crystal  system  method  remark  result
perovskite SrZrO3 supercell of 8 formula units with 1 Zr replaced by Mg and another 2 by Ta  stress-free P-1 structure, most stable ordering found, pseudocubic frame with a ≤ b ≤ c  DFT-PBEsol  the same calculation in PBEsol on the r2SCAN+rVV10 structure missed its lab check  optical dielectric constant ε_opt (E ∥ a) 4.62; optical dielectric constant along the b axis 4.60; ε^∞_cc 4.63
aluminum nitride  C replacing Al, net magnetization 1 μB (q = -2), 0 μB (q = -3), metastable geometry for q = -2  DFT-r2SCAN  one charge is never the lowest (negative U); such values missed their lab check  FWHM at 0 K of the luminescence from hole capture by a centre of charge -3 0.58 eV
a-SiO2 functionalized with OH at 4.1 groups/nm²  C atom (in a molecule with no bond to the surface; bonded to H, C and N; one of 2 alike) of intact adsorbed imidazole, adsorbed at an areal density of 0.69/nm²  PBEsol ΔSCF on r²SCAN+rVV10 geometries  not checked against measurements; one small patch, and a learned potential made the glass; the surface is metastable, as it has a lower form  core-level C 1s binding-energy shift (relative to C bonded to H, C and N in gaseous imidazole, a mean over 2 such atoms) -0.34 eV
oxygen-deficient ZrO2 in the antipolar Pbca phase, with 1.56% of oxygen sites empty and no charge compensation  lattice-matched to the (111) plane of the polar phase at -2% biaxial strain, in its own lowest-energy orientation, Zr32O63 supercell  HSE06 on r²SCAN+rVV10 geometries  not checked against measurements  highest occupied electronic level measured from that of the polar Pca2_1 film, with energies lined up at the anions -0.03 eV; conduction band minimum relative to that of the polar Pca21 film (aligned at the anions) -0.04 eV